Computed values

Crystal & Symmetry & System & Method & Remark & Result \\
\hline
one Mg atom on free-standing pristine monolayer InSe & - & - & r2SCAN+rVV10 & not checked against measurements; may not be converged & cross-layer diffusion barrier from the global-minimum site 1.55 eV \\
H at an interstitial site in amorphous Ga-Zn oxide (Ga:Zn = 5:1 at. ratio) & - & mean over samples, Fermi level at the conduction band minimum, against ½H2 & HSE06 & a learned potential made the glass; not checked against measurements & formation energy at the most stable site in charge state +1 -0.34 eV; ΔE_f(q = -1) at the lowest-energy site, with q = -1 limited to the hydride 0.24 eV \\
amorphous HfO2 with 6.7 OH/nm² & - & reaction SiMe2(tBu)(NMe2) → SiMe2(tBu)* + NMe2* (with further changes of bonds; SiMe2(tBu)(NMe2) = (tert-butyl)(dimethylamino)dimethylsilane), 1.19 nm² cell & r2SCAN+rVV10 & one patch of a glass that a learned potential made; other bonds change too & product-state length of the newly formed Si–O bond 1.63 Å; product-state length of the newly formed N–Hf bond 2.43 Å \\
MoF6 adsorbed on Mo(110) precovered with 3.6 C2H5 per nm² & - & 1.12 nm² cell & RPBE//rev-vdW-DF2 & the same calculation in rev-vdW-DF2 missed its lab check on clean surfaces; the layer rearranges into a higher form than its reference, and a lower one may exist; it binds differently on the clean surface & coverage-induced change in adsorption energy from the clean surface (positive if weaker) 0.42 eV \\
clean, 2×1-reconstructed (001) face of silicon & - & band of the Si-C stretch of CH3 bonded to Si (mixed with the wag of SiH2 bonded to C and Ge; one mode per cell) at the reacting site after the step SiH3CH3(g) → SiH2CH3* + H* (at neighbouring atoms of two dimers in one row (bare Si and bare Ge)), 2.4 nm² cell & r2SCAN+rVV10 & the product may have lower forms & d_avg of the bonds involved in the stretching mode 1.871 Å; Cartesian force constant of the bonded pair projected onto the bond axis 14.1 eV/Å²; contribution of the assigned motion to the band 63 % \\
silicon–cobalt neutral-atom pair in isolation & - & lowest electronic state found, classical scattering by the repulsive part of the potential, by centre-of-mass energy & scalar-relativistic r2SCAN & not checked against measurements & diffusion cross section at 100 eV 2.81 Å²; diffusion cross section at 300 eV 1.72 Å²; diffusion cross section at 1000 eV 0.849 Å²; diffusion cross section at 3000 eV 0.391 Å² \\
clean (0001) facet of Ru & - & inhibitor layer of butylphosphonic acid (bound by BuPO3H2 → PC4H10O3* + ½ H2), 1.57 nm² cell & optB88-vdW//r2SCAN+rVV10 & r2SCAN+rVV10 missed its lab check on layers' densities and losses & ΔE per molecule added, θ = 0 → 0.6 nm⁻² -2.03 eV; ΔE per molecule added, θ = 0.6 → 1.3 nm⁻² -2.69 eV; ΔE per molecule added, θ = 1.3 → 1.9 nm⁻² -2.57 eV; ΔE per molecule added, θ = 1.9 → 2.5 nm⁻² -2.20 eV; ΔE per molecule added, θ = 2.5 → 3.2 nm⁻² -2.50 eV; ΔE per molecule added, θ = 3.2 → 3.8 nm⁻² -2.51 eV \\
pre-reactive complex for gas-phase ligand exchange between MoI4 and Al(CH3)3 to form Mo(CH3)I3 and Al(CH3)2I & - & triplet & ωB97X-D3(BJ) & - & entropy change from the isolated reactants at 298 K and 1 bar -148.1 J/(mol K); Hirshfeld fragment charge (first reactant) 0.26 e; N_α − N_β on the first reactant fragment 1.99 \\
rhombohedral indium gallium zinc oxide & R3m & Ti_Zn & HSE06 & - & nearest-neighbour Ti–O distance, charge state +2 1.84 Å; off-center displacement of Ti (charge state +2) 0.06 Å \\
β-Si3N4(0001) with 6.0 × 10¹⁴ cm⁻² OH and 6.0 × 10¹⁴ cm⁻² NH & - & bis(tert-butylimido)bis(dimethylamido)molybdenum adsorbed, 1.50 nm² cell, gas at 10 Pa & transition-state theory on rev-vdW-DF2//r2SCAN+rVV10 & not checked against measurements; the slab has a lower form & log₁₀ of the equilibrium fractional surface coverage of the undissociated molecule at 250 °C, reactions excluded -7.5 \\
β-ZrF4(-111) & - & reaction Zr* + 4 F* + H(Me2amd)(g) → Zr vacancy + ZrF3(Me2amd)(g) + HF(g) (Me2amd = N,N'-dimethylacetamidinate) at a top Zr atom (originally bonded to 6 F), 1.80 nm² cell & rev-vdW-DF2//r2SCAN+rVV10 & r2SCAN+rVV10 missed its lab check on which materials etch & ΔE_overall per atom removed 2.36 eV \\
the reactant complex of the gas-phase addition MoOCl4 + H2O → Mo(OH)2Cl4 & - & singlet & r2SCAN-D4//ωB97X-D3(BJ) & not checked against measurements & enthalpy relative to the separated reactants at 298 K -54.0 kJ/mol \\